Computed values

formula, symmetry, case, method, remark, transverse orbital magnetoresistance Δρ/ρ at Bλ = 100 T nm (averaged over three axes) [%], transverse orbital magnetoresistance Δρ/ρ at Bλ = 1000 T nm (averaged over three axes) [%], "longitudinal orbital magnetoresistance Δρ/ρ at Bℓ = 100 T nm, averaged over three axes [%]", "longitudinal orbital magnetoresistance Δρ/ρ at Bℓ = 1000 T nm, averaged over three axes [%]"
L12 YPt3, -, r²SCAN geometry, r2SCAN + Boltzmann transport with a constant mean free path, not checked against measurements, 0.88, 25, 0.56, 25
BaCu2Ga, "R-3m, no. 166", r²SCAN geometry, r2SCAN + Boltzmann transport with a constant mean free path, not checked against measurements, 1.4, 44, 0.43, 12
Ta5Sb4, "I4/m, no. 87", r²SCAN geometry, HSE06 + Boltzmann transport with a constant mean free path, not checked against measurements, 3.1, 84, 2.3, 53
SrRu4Sb12, Im-3, r2SCAN structure, r2SCAN + Boltzmann transport with a constant mean free path, not checked against measurements, 3.8, 79, 1.5, 19
CuBi, "Pmma, no. 51", "after r2SCAN structural relaxation, unit cell with b < a < c", r2SCAN+SOC + Boltzmann transport with a constant mean free path, "not checked against measurements; without dispersion, so weakly bound layers or chains may lie too far apart", 2.3, 56, 1.3, 21
NiAs-type niobium monosulfide, -, r²SCAN geometry, r2SCAN + Boltzmann transport with a constant mean free path, not checked against measurements; the lattice has imaginary phonons at 295 K in one or more functionals, 1.3, 30, 0.50, 13
MoSi2-type Au2Al, I4/mmm, r2SCAN structure, r2SCAN+SOC + Boltzmann transport with a constant mean free path, not checked against measurements; the lattice has imaginary phonons at 295 K in one or more functionals, 0.51, 23, 0.32, 16
HfI3, P63/mcm, r2SCAN structure, PBEsol + Boltzmann transport with a constant mean free path, "not checked against measurements; without dispersion, so weakly bound layers or chains may lie too far apart", 0.58, 28, 0.13, 4.0